First-principles data

## Hg2Ni3TeO8 [P4_332, #212], temperature: 300
Boltzmann equation in PBEsol results
mean relative phonon linewidth at room temperature (BTE, PBEsol): 3.67 %

## Cu3Ge [I4/mmm, #139]
r²SCAN results
shear elastic modulus: 49 GPa
Young's modulus (Y): 133 GPa

## AlV3O6F2 [Pmm2, #25]
r²SCAN+U results
remark: the magnetic order is undecided
maximum local moment m_max: 1.43 Bohr magnetons
saturation magnetic polarisation J_s: 0.39 T
lowest energy among non-FM spin configurations, referenced to FM: 1 meV per magnetic atom

## Na2PdH4 [Cmce]
r²SCAN+rVV10 results
shear elastic modulus: 23 GPa
Young's modulus (Y): 56 GPa